DFT results

## the reaction Mo(N(CH3)2)4* → Mo(CH3NCH2)(N(CH3)2)3* + H* on Si-terminated tetragonal MoSi2(112) precovered with 4.8 CH3 per nm², 1.65 nm² cell
RPBE//rev-vdW-DF2 results
remark: the barrier may be too high, as the path starts above the reactants' lowest state
energy of the transition state relative to the gas-phase reactant: 4.05 eV